According to the study of adsorption in BEEF-vdW (on RPBE's structures), a (110)-oriented surface of SnAuCa2 [P4/mmm] has a BEEF-vdW ensemble uncertainty in the H adsorption energy of 0.16 eV, a BEEF-vdW ensemble standard deviation of the CO adsorption energy of 0.19 eV and a Bayesian error estimate (BEEF-vdW) for the difference in hydrogen and CO adsorption energies of 0.11 eV.